Calculated properties

monoclinic TaPd6Ag3 intermetallic [P2_1/m] by r2SCAN → formation enthalpy -0.23 eV/atom
MgRuPdSn [F-43m] by r2SCAN → formation enthalpy -0.40 eV/atom
MnIn2PuO8 [Cmmm] by r2SCAN → formation enthalpy -2.08 eV/atom
tetragonal Ta2Pd9Zn intermetallic [P4/mmm] by r2SCAN → formation enthalpy -0.47 eV/atom
MgGaAlTe4 [I-4] by r²SCAN+rVV10 → formation enthalpy -0.63 eV/atom
Cs3NaIn2Br6 [C2/m] by r²SCAN+rVV10 → formation enthalpy -1.50 eV/atom
rhombohedral zirconium fluoride ZrF [R-3m] by r²SCAN+rVV10 → formation enthalpy -2.49 eV/atom
hexagonal ScCoZn intermetallic [P-62m] by r2SCAN → formation enthalpy -0.20 eV/atom
tetragonal lanthanum selenide La10Se19 [P4_2/n] by r²SCAN+rVV10 → formation enthalpy -2.10 eV/atom
Fe3Co4Rh [P4/mmm] by r2SCAN → formation enthalpy -0.14 eV/atom
rhombohedral AgNO3 [R-3c] by r2SCAN → formation enthalpy -0.29 eV/atom; vs measured: AgNO3 (Pbca): formation enthalpy -124.4 kJ/mol (298 K)
monoclinic thallium manganese neptunium sulfide TlMnNpS4 [P2_1/m] by r2SCAN → formation enthalpy -1.15 eV/atom
rhombohedral SrIn2Sn2 intermetallic [R-3m] by r2SCAN → formation enthalpy -0.29 eV/atom
orthorhombic strontium cadmium oxide SrCd2O3 [Immm] by r2SCAN → formation enthalpy -1.82 eV/atom
orthorhombic ruthenium iridium copper boride RuIr3Cu2B3 [Amm2] by r2SCAN → formation enthalpy -0.21 eV/atom
RbK2TiBr6 [P1] by r²SCAN+U+rVV10 → formation enthalpy -1.74 eV/atom